Crystal; Space group; Case; Method; Result
triclinic Mg8Cd7SnTe8Se8; P1; -; HSEsol; E_form -0.9 eV per atom
tetragonal LaSnTe; P4/nmm; -; DFT (r2SCAN); magnetic moment per atom 0.0 μB/atom
tetragonal PdCrSbO6; P4_2nm; -; DFT (r2SCAN); "maximum atomic magnetic moment μ_max 2.33 μ_B; μ_0M_s 0.00 T; ferromagnetic stabilization energy relative to the lowest competing magnetic order -7 meV per magnetic atom"
Y5SnTe5; C2/m; compare: mixture; RPBE; electronic band gap from the Hammer–Hansen–Nørskov (RPBE) functional 0.00 eV
hexagonal lithium borocarbide (LiBC); P6_3/mmc; -; DFT (r2SCAN); bulk modulus B 159 GPa
orthorhombic Sn3GeO8; Immm; -; hybrid DFT (HSE06); "computed minimum vertical gap between the valence and conduction bands 2.84 eV; computed band gap with SOC 2.84 eV"
monoclinic Nd3CuGa3; C2/m; (2 0 -1)-oriented surface; DFT (r2SCAN); r²SCAN adsorption energy E_ads of molecularly adsorbed CH4 -0.19 eV
hexagonal Zr2Co12P7; P-6; -; DFT (r2SCAN); computed band gap 0.0 eV